Within PBEsol0, Sc2AlBiO6 in R3, no. 146 (remark: doubtful: it includes the strain energy of another functional's geometry) is found to have an energy of mixing from Sc3BiO6 and Al3BiO6 in the R3 structure of -12.19 meV/atom.